rVV10 run on NbW3Se5Te3 [P3m1], N substituting for Se (site 3 of 5), 1 in 15 finished: mean density of states in a window of roughly ±0.4 eV centred on E_F = 0.351 states/eV per atom
r²SCAN run on CrTiC₂ [P6₃/mmc, No. 194], N_{C}, substitution level 1/16 finished: mean density of states in a window of roughly ±0.4 eV centred on E_F = 0.238 states/eV per atom